Calculated properties

According to PET-MAD-S 1.6 (machine-learned potential), InAl3P3As (space group P3m1) has a ΔHf of -0.6 eV/atom.

According to BEEF-vdW, K2CaTiS4 (space group P2/m) (remark: without LO-TO splitting) has an ω_max(Γ) of 298 cm-1.

At the PBEsol level, rhombohedral AlAuSe₂ (space group R3̄m, #166) shows a mh* (harmonic average over directions) of 0.487 m₀, an isotropic shear modulus μ (Hill approximation) of 20.56 GPa, a Hill Young's modulus EH of 56.00 GPa, a single-crystal elastic constant C11 of 86.75 GPa and a single-crystal elastic constant C12 of 30.96 GPa.

At the HSE06 level, Zn3SnSe4 (space group I-42m) shows a theoretical smallest direct gap of 2.153 eV.

According to PBEsol, rhombohedral Ga₇Sb₅As₂ (space group R3m, #160) has a volume per atom of 27 Å³/atom.

At the r2SCAN level, monoclinic GaMn₂C (space group C2/m, #12) (remark: without LO-TO splitting) shows an ω_max(Γ) of 609 cm-1.

At the rVV10 level, monoclinic CdV₂Cl₆ (space group C2/m, #12) (remark: not the ground state) shows a bulk modulus of 27 GPa.

At the LDA level, orthorhombic Pt₄La₄SbP₃ (space group Imm2, #44) (using the La₄Pt₄SbAs₃ cell parameters) shows a density of electronic states g(E) within roughly 0.4 eV on either side of the Fermi level of 0.410 states/eV per atom.

At the LDA level, cubic K₂SCl₆ (space group Fm3̄m, #225) shows a theoretical smallest direct gap of 2.365 eV.

According to PET-MAD-S 1.6 (machine-learned potential), tetragonal CaCs₂I₄ (space group I4/mmm, #139) has a single-crystal elastic constant C44 of 3.11 GPa, a Poisson's ratio (Voigt–Reuss–Hill average) of 0.288, a longitudinal acoustic velocity (polycrystalline average) of 2.232 km s⁻¹, a speed of sound (shear waves, polycrystal) of 1.219 km s⁻¹ and a Debye characteristic temperature from elastic data of 108.6 K.

According to r2SCAN, rhombohedral NiPtSi₄ (space group R3̄m, #166) (remark: without LO-TO splitting) has an ω_max(Γ) of 378 cm-1.

At the rev-vdW-DF2 level, trigonal Nb₂TiBaO₈ (space group P3̄m1, #164) (uniaxially strained by +3% along [112̄0]) shows a volume per atom of 18 Å³/atom.

According to r2SCAN, cubic AuSr₂Sb (space group Fm3̄m, #225) has a lowest zone-centre optic mode frequency (negative when imaginary) of 44.62 cm-1, a mean phonon thermal conductivity κph at a temperature of 300 K of 0.888 W/(m·K) and a directionally averaged lattice thermal conductivity at 300 K without isotope scattering of 0.889 W/(m·K).

At the r2SCAN level, tetragonal Tl₂VF₄ (space group I4/mmm, #139) shows a volume per atom of 17 Å³/atom.

At the OFR2 level, rhombohedral PbAu₅ (space group R32, #155) shows a theoretical Eg of 0.0 eV.

At the HSEsol level, trigonal Ta₂TiSiC₄ (space group P3m1, #156) shows a theoretical Eg of 0.0 eV.

According to PBEsol, Cu2SbTe (space group P-6m2) (remark: without LO-TO splitting) has an ω_max(Γ) of 192 cm-1.

At the DD-r2SCANH level, rhombohedral AlIn₂Sc₂N₅ (space group R3m, #160) (under 2 GPa pressure) shows a theoretical Eg of 3.1 eV.

According to rVV10, Pb2TiF8 (space group C2/m) (on the lattice of Sn2TiF8) has a mean NN distance of 2.073 Å and an average distance from the Pb site to its 5 nearest neighbors of 2.481 Å.

At the r2SCAN level, cubic Laves phase Cr₂Ta (+2.25% (111) biaxial strain) (remark: without LO-TO splitting) shows an ω_max(Γ) of 399 cm-1.

According to HSE06, orthorhombic Ir₆Hf₃InMg₂ (space group Immm, #71) has a density of electronic states g(E) within roughly 0.4 eV on either side of the Fermi level of 0.200 states/eV per atom.

According to BEEF-vdW, Ta4Mn (space group I4/m) has a volume per atom of 17 Å³/atom.

According to HSE06, Nb3Mo3PtAl (space group R3) has a theoretical Eg of 0.0 eV.

According to r2SCAN, rhombohedral ordered MnS₀.₂₅Te₀.₇₅ (space group R3m, #160) (remark: not the ground state) has a total magnetic moment per atom of 2.5 Bohr magnetons per atom.

According to PBEsol, rhombohedral TaLaPb₂O₆ (space group R3̄, #148) has an isotropic shear modulus μ (Hill approximation) of 40.51 GPa, a Hill Young's modulus EH of 107.5 GPa, a single-crystal elastic constant C11 of 171.8 GPa, a single-crystal elastic constant C12 of 101.0 GPa and a single-crystal elastic constant C13 of 66.71 GPa.

According to HSE06, YZn3As3 (space group P63/mmc) (on the lattice of YZn3P3) has a theoretical smallest direct gap of 1.652 eV.

At the r2SCAN level, rhombohedral ordered Mg₀.₆Zn₀.₄Se (space group R3̄m, #166) shows a lowest zone-centre optic mode frequency (negative when imaginary) of 42.24 cm-1.

At the rev-vdW-DF2 level, tetragonal TiZr₄ScSi₄ (space group P4/m, #83) (remark: doubtful: it includes the strain energy of another functional's geometry) shows a ΔHf of -0.9 eV/atom.

At the GFN1-xTB (tight binding) level, tetragonal PbSi₆C₇ (space group I4̄m2, #119) (remark: without LO-TO splitting) shows an ω_max(Γ) of 750 cm-1.

At the HSE06 level, tetragonal GaAg₂YS₄ (space group I4̄, #82) shows a lowest zone-centre optic mode frequency (negative when imaginary) of 35.41 cm-1.

According to PBEsol, CaMgYWO6 (space group Cm) has a bulk modulus of 159 GPa.

Measurements on SrSnO3 (perovskite, Pnma) find an optical gap of 4.06 eV. According to TASK, SrSnO3 (space group Cmcm) has a theoretical Eg of 4.0 eV.